Formula  System  Method  Remark  Core-level C 1s binding-energy shift (relative to C bonded to H, O and C in gaseous benzaldehyde) [eV]
α-cristobalite SiO2(101) surface with 2.4 OSi(CH3)3 and 2.4 OH groups per nm²  C atom (in a molecule with no bond to the surface; bonded to H, O and C) of intact adsorbed benzaldehyde, coverage = 0.61/nm2  HSE06 ΔSCF on r2SCAN+rVV10 geometries  not checked against measurements; one of several forms of this termination; at best metastable, as a reacted form is lower; less sure, as electrons probably drifted into a level that the hole pulls down  -0.63